Calculated properties

Crystal & Space group & Case & Functional & Remark & Result \\
\hline
monoclinic HfO2 & - & complex formed by Hf-site Lu and O-site F, at the O site with 3 Hf neighbors (average distance 2.08 Å), spin moment 0 μB in the 0 charge state and 1 μB in the -1 charge state & HSE & depends on the cell's size; such values missed their lab check & reorganization energy in charge state 0, from the optimized geometry of charge state -1 1.03 eV; Huang–Rhys factor on the q = 0 potential energy surface, starting from the q = -1 structure 26; effective phonon energy ħΩ in charge state 0, along the 0/-1 configuration coordinate 34 meV; effective phonon energy ħΩ in charge state -1, along the 0/-1 configuration coordinate 30 meV \\
substitutional F on the O site in amorphous In-Zn-O (In:Zn = 2:1) & - & mean for 3 sites with 3 indium and 1 zinc next to the oxygen being replaced & HSE & a learned potential made the glass; not checked against measurements; the sites that gave a value needn't be typical; some of the neutral vacancies are shallow in r2SCAN, and may ionise in a larger cell & Fermi level, counted upwards from the conduction band minimum, at which the ion takes two electrons and parts into a neutral O vacancy and a distant ion (charge +1) 1.11 eV \\
P in the Ge dangling-bond site backed by two Ge and one O, near the interface between GeO2 and Ge(001) & - & 0.8 Å on the germanium side of interface no. 1 & HISS & one site in one model; not checked against measurements & passivation reaction energy (negative if exothermic) exchanging atoms with black P and Ge (Fermi level at mid-gap of Ge) -0.72 eV \\
beta-Ga2O3 & C2/m & Fe on Ga's site next to Zn on Ga's site, in its lowest form at each charge & DD-r2SCAN & the supercell may bias an open shell's anisotropy; not checked against measurements & rate of change of formation energy with (001) in-plane biaxial tensile strain at charge 0 -19 meV/%; formation energy change per unit tensile strain under [100] uniaxial stress, defect charge 0 -9 meV/% \\
a Ga vacancy near the interface of pseudomorphic Al0.25Ga0.75N on GaN(0001) & - & 4.2 Å into the Al0.25Ga0.75N from interface 1, the Ga face, (0001), of GaN against Al0.25Ga0.75N & TASK & one site in one model; a metastable level in HSE06; a broken-symmetry spin state; the same calculation in HSE06 missed its lab check & ε(+1/0) − E_VBM, GaN 0.02 eV \\
the reaction Ni(CH2CHCH2)2* → Ni(CH2CHCH2)* + CH2CHCH2* on Si-terminated NiSi2(111) precovered with 5.2 CH3 per nm² & - & 1.15 nm² cell & rev-vdW-DF2 & the barrier may be too high, as the path starts above the reactants' lowest state; the saddle has no imaginary mode on a rigid slab & r(Ni···C) of the scissile bond in the transition structure 2.54 Å; q_Bader(ads) at the TS -1.25 e; ZPE(TS) − ZPE(reactant state) -0.04 eV \\
clean (0001) surface of ruthenium & - & band of the antisymmetric deformation of CH3 bonded to Ru and Si (the lower in wavenumber of 2 such; 2 modes per cell) at the reacting site before the step SiMe3* → SiMe2* + Me* (earlier: SiMe3(NMe2) dissociates at its bond to NMe2), supercell cross-section 1.0 nm² & r2SCAN+rVV10 & such values missed their lab check in r2SCAN+rVV10 & harmonic vibrational frequency of the band's lowest mode 1315 1/cm; ω_harm (highest mode of the band) 1331 1/cm \\
α-quartz SiO2 & - & Ir interstitial defect, 0 charge state, S = 1/2, symmetry close to C1 & PBEsol on HSE06 geometries & - & sum of Ir atomic spin populations 0.83 electrons; sum of O atomic spin populations 0.17 electrons; sum of Si atomic spin populations 0.00 electrons \\
monoclinic ZrO2 & P21/c, no. 14 & V_O, threefold O site, neutral & r2SCAN + T-matrix & not checked against measurements; the change in the bonds probably reaches beyond the atoms calculated; the host's anharmonic force constants fit less well than usual; a lower structure may have been missed; this charge state may not be the stable one & ν_res, lowest resonant scattering frequency of phonons, sharp or broad, from phase shifts 6.8 THz \\
bare α-Al2O3(0001) & - & N atom (bonded to 2 C and Si, and to Al of the surface; one of 2 alike) of intact adsorbed SiH2(NMe2)2, coverage 0.73 per nm² & HSE06 ΔSCF on r2SCAN+rVV10 geometries & not checked against measurements; partly dissociated, with a bond stretched by over 18%; a bond of the surface opens & core-level N 1s binding-energy shift (relative to N bonded to 2 C and Si in gaseous SiH2(NMe2)2) -0.24 eV \\
the reaction SiH3CH3* → SiH2CH3* + H* on Si-terminated TaSi2(10-12) precovered with 9.2 Cl per nm² & - & 1.53 nm² cell & RPBE//rev-vdW-DF2 & the layer has a lower arrangement that the search missed; the surface itself rearranges; the layer rearranges into a higher form than its reference, and a lower one may exist; may include a further rebuilding of the surface; the layer is metastable & saddle-point energy with respect to the gaseous reactant 1.98 eV; transition-state energy relative to that on the clean surface, both referenced to the gas phase 1.97 eV \\
breaking of the Si-O bond in a cluster model of SiO2, Si(OH)3-OSi(OH)3, on reaction with H3PO4 in the aqueous phase & - & no explicit water beyond the model, etchant concentration 1 mol·L⁻¹, associative mechanism & LC-ωPBE-D3(BJ)/SMD//B3LYP-D4 & this method missed its lab check; the vibrations don't confirm a saddle & G(TS2) − G(separated reactants) for the Si–O bond-breaking step at 25 °C 67.2 kJ mol⁻¹ \\
Sc/V co-doped tetragonal HfO2 (P42/nmc) with 6.25% Sc and 6.25% V on the cation sites & - & σ = 0, single SQS configuration, Hf28Sc2V2O64 & GGA-PBEsol & the same calculation in r2SCAN+rVV10 missed its lab check; the tetragonal cell is distorted, and is tetragonal only on average & energy difference from the polar Pca2_1 phase, E − E(Pca2_1) 7.3 meV per formula unit \\
fluorinated bixbyite In2O3(111) surface (3.4 bridging F/nm²) & - & C atom (in C5HF6O2; bonded to 3 F and C; one of 2 alike) of reacted hexafluoroacetylacetone (enol) (split into C5HF6O2 (on In) and H (on O)), surface coverage 0.56 nm⁻² & HSE06 ΔSCF on r2SCAN+rVV10 geometries & its lab check passed, but had no case like this; other products may be lower & BE(C 1s) relative to E_vac of the surface prior to adsorption (single-line experimental calibration) 298.15 eV \\
a-Si3N4 surface (4.3 NH2 nm⁻², 4.3 NH nm⁻²) & - & band of the antisymmetric N-H stretch of hydrogen-bonded NH2 bonded to Si (one mode per cell) at the reacting site after the step N-H* + Hf(NMe2)4 → N-Hf(NMe2)3* + HNMe2, supercell cross-section 1.2 nm² & r2SCAN+rVV10 & such values missed their lab check in r2SCAN+rVV10; one small patch, and a learned potential made the glass; the product may have lower forms; rough for a hydrogen-bonded group & anharmonicity-corrected wavenumber (Morse model) 3472 1/cm \\
bare ZnO(10-10) in the wurtzite structure & - & ordered monolayer of the carboxylic acid C19H38O2 (R-COOH → RCOO* + H*, R = octadecyl, H* on a surface anion), coverage 4.47 molecules nm⁻², 3 per surface cell & optB88-vdW on rev-vdW-DF2 geometries & this kind of calculation missed its lab check; such changes were mostly too negative & change in work function after coating, taken as the vacuum-level step with band bending neglected -0.59 eV \\